Formula	Symmetry	System	Functional	net magnetic moment μ [Bohr magnetons per atom]
MnFeAl2	I-4m2	(100) surface, 3.6 Å film	TASK	1.32
NbFe$_{3}$Ga$_{2}$(10-10) slab	P-3m1, no. 164	film 7.1 angstroms in thickness	DFT (r2SCAN)	1.05